Computed values

When Sn2PbGeSe2Te2 (space group No. 6) (biaxially strained by +1.6% in the (001) plane, cell otherwise fixed) is calculated with LDA, the computed VBM–CBM gap is 0.3 eV.